{"compound": "Ga2TaO5", "space_group": "P-1", "method": "r2SCAN meta-GGA", "mass density [g/cc]": 7.08, "energy relative to the most stable decomposition products [meV per atom]": 33, "cohesive energy [eV/atom]": 5.90}